DFT results

Calculations on TmSm₂Fe₂Si₃ (Cmcm) with DFT-PBE yield a formation energy per atom of -0.62 eV/atom.

Calculations on ZrTiSiGe (Pmmm) with PET-OMAD-S (machine-learned potential) yield a formation energy per atom of -0.58 eV/atom.